Simulation summary

DFT (r2SCAN) gives Mn2MoGa in P4/mmm a resistivity times mean free path along worst axis of 14.7 ×10⁻¹⁶ Ω m² and a spin polarisation of current of 19 %.
DFT (r2SCAN) gives Mn2Co4Zn2C in I4/mmm a resistivity times mean free path along worst axis of 17.4 ×10⁻¹⁶ Ω m² and a spin polarisation of current of 45 %.
DFT (r2SCAN) predicts that CaMgAuAl in Amm2 has a resistivity times mean free path along worst axis of 23.7 ×10⁻¹⁶ Ω m².
DFT (r2SCAN) gives WPdPt2 in P4/mmm a resistivity times mean free path along worst axis of 10.6 ×10⁻¹⁶ Ω m².
DFT (r2SCAN) predicts that CrNi6Al in P4/mmm has a resistivity times mean free path along worst axis of 18.4 ×10⁻¹⁶ Ω m² and a spin polarisation of current of 10 %.
DFT (r2SCAN) predicts that Ba8Au2In3 in Cmmm has a resistivity times mean free path along worst axis of 38.3 ×10⁻¹⁶ Ω m².
DFT (r2SCAN) predicts that Sc4Ir2Ag in R-3m has a resistivity times mean free path along worst axis of 14.7 ×10⁻¹⁶ Ω m².
DFT (r2SCAN) predicts that Ni4In2N in I4/mmm has a resistivity times mean free path along worst axis of 26.2 ×10⁻¹⁶ Ω m² and a spin polarisation of current of 2 %.
r2SCAN+rVV10 predicts that Ba2Sn2Bi in Cmmm has a resistivity times mean free path along worst axis of 49.7 ×10⁻¹⁶ Ω m².
DFT (r2SCAN) gives ScRe2 in P63/mmc a resistivity times mean free path along worst axis of 14.0 ×10⁻¹⁶ Ω m².
DFT (r2SCAN) gives ScNbGaC in P-6m2 a resistivity times mean free path along worst axis of 98.1 ×10⁻¹⁶ Ω m².
DFT (r2SCAN) predicts that Ca8Ir2Zn in Cm has a resistivity times mean free path along worst axis of 38.2 ×10⁻¹⁶ Ω m².
DFT (r2SCAN) predicts that rutile niobium(IV) oxide has a resistivity times mean free path along worst axis of 19.9 ×10⁻¹⁶ Ω m².
DFT (r2SCAN) predicts that Y2Ni3PdGe4 in P-4m2 has a resistivity times mean free path along worst axis of 19.9 ×10⁻¹⁶ Ω m².
DFT (r2SCAN) gives La3Pd2PtSn3 in P-62m a resistivity times mean free path along worst axis of 93.0 ×10⁻¹⁶ Ω m².
r2SCAN+rVV10 gives Ba3Y4Te8 in C2/m a resistivity times mean free path along worst axis of 43.1 ×10⁻¹⁶ Ω m².
DFT (r2SCAN) predicts that ScIrH3 in Cmcm has a resistivity times mean free path along worst axis of 342 ×10⁻¹⁶ Ω m².
DFT (r2SCAN) predicts that Rh4PtB2 in Ima2 has a resistivity times mean free path along worst axis of 13.0 ×10⁻¹⁶ Ω m².
DFT (r2SCAN) gives Nb4C3 in R3m a resistivity times mean free path along worst axis of 32.5 ×10⁻¹⁶ Ω m².
DFT (r2SCAN) gives Co2Ni5Pt2 in C2/m a resistivity times mean free path along worst axis of 10.3 ×10⁻¹⁶ Ω m² and a spin polarisation of current of 50 %.
r2SCAN+U gives Am2TiO4 in I4/mmm a resistivity times mean free path along worst axis of 183 ×10⁻¹⁶ Ω m² and a spin polarisation of current of 70 %.
DFT (r2SCAN) gives Cu4Zn3Ga2 in R-3m a resistivity times mean free path along worst axis of 10.0 ×10⁻¹⁶ Ω m².
DFT (r2SCAN) gives Sc3Co2RuSn3 in P-62m a resistivity times mean free path along worst axis of 44.9 ×10⁻¹⁶ Ω m².
DFT (r2SCAN) predicts that Y5Si2Sb in I4/mcm has a resistivity times mean free path along worst axis of 35.8 ×10⁻¹⁶ Ω m² and a spin polarisation of current of 32 %.